B3LYP-D4/C-PCM with no outer waters run on [Hg(C2H5NO2)(OH)]⁺(aq), distorted T-shaped, singlet, ligand bound by 1 amine N and 1 carboxyl O, protonated at carboxyl O; ligand, in any protonation state: glycinate finished: harmonic frequency of the highest-energy normal mode = 3763 1/cm
r2SCAN+rVV10//rev-vdW-DF2 run on reaction Co(EtCp)2(g) + 2 SiH2Cl2(g) → CoSi2(s) + 2 cyclo[C(CHCH3)CHCHCHCH](g) + H2(g) + 4 HCl(g) (remark: this method missed its lab check, putting depositions too far uphill) finished: ΔE_elec of reaction = 4.08 eV, free energy change of the reaction at 200 °C, 1 bar of each gas = 1.17 eV, free energy change of the reaction at 300 °C, 1 bar of each gas = 0.64 eV, free energy change of the reaction at 400 °C, 1 bar of each gas = 0.10 eV
r²SCAN run on vacancy-compensated Ca-doped Pca2₁ HfO2, Ca on 3.12% of cation sites and vacancies on 1.56% of O sites, fully relaxed, single Hf31CaO63 SQS (remark: not checked against measurements) finished: average ion-clamped dielectric constant ε_∞ = 4.65
HSE06-D3(BJ)//r2SCAN+rVV10 run on amorphous Si3N4 with 4.3×10¹⁴ cm⁻² NH2 and 4.3×10¹⁴ cm⁻² NH, reaction N-H* + HfCp2Me2 → N-Hf(C5H5)2Me* + CH4 (HfCp2Me2 = bis(cyclopentadienyl)dimethylhafnium), in-plane cell area 1.16 nm² (remark: not checked against measurements; its edge-sharing tetrahedra may be unusually reactive; one patch of a glass that a learned potential made; the slab has a lower form) finished: ΔE, separated reactants → adsorbed products = -2.18 eV, reaction energy between isolated reactants and isolated products = -1.97 eV, desorption energy of the gaseous by-product = 0.21 eV